Computed values

Formula; Case; Method; Remark; ε(+3/+1) − E_VBM (orthorhombic Hf0.5Zr0.5O2) [eV]
an O vacancy with added H near the interface of orthorhombic Hf0.5Zr0.5O2(100) on amorphous SiO2; 5.7 Å into the amorphous SiO2 from interface 1; HSE06; "one site in one model; the passivant doesn't stay bonded at the defect; includes a wider rearrangement of the stack; this method missed its lab check"; 2.24